TaRu₅Si₄(1 1 0) (P4/mmm, No. 123) (thickness t = 8.2 Å) was studied in DFT (PBEsol), where its γ_surf equals 2.3 J/m². The (10-10) surface of Ti2Pt3Cu3 (R32) (8.1 Å film) was studied in HSE06 hybrid DFT (remark: doubtful: it includes the strain energy of another functional's geometry), where its γ_surf equals 2.0 J/m². MgHfZrPd(1 1 0) (P4mm, No. 99) (thickness t = 9.2 Å) was studied in HSE06 hybrid DFT (remark: doubtful: it includes the strain energy of another functional's geometry), where its γ_surf equals 1.6 J/m². NaBeP(11-20) (P-6m2, No. 187) (thickness t = 3.7 Å) was studied in MACE-MPA-0 (machine-learned potential), where its γ_surf equals 0.9 J/m². VWFe₂(1 1 0) (P4/mmm, No. 123) (thickness t = 3.9 Å) was studied in DFT (PBEsol) (remark: doubtful), where its γ_surf equals 3.1 J/m². VFeSb(11-20) (P6₃/mmc, No. 194) (thickness t = 8.7 Å) was studied in MACE-MPA-0 (machine-learned potential), where its γ_surf equals 0.6 J/m². Within DFT-LDA, CaAg₂Se₂(11-20) (P-3m1, No. 164) (thickness t = 4.3 Å) (remark: doubtful: it includes the strain energy of another functional's geometry) is found to have a γ_surf of 0.6 J/m². Within rev-vdW-DF2, the (10-10) surface of BaAu5 (P6/mmm) (8.0 Å film) (remark: doubtful: it includes the strain energy of another functional's geometry) is found to have a γ_surf of 1.1 J/m².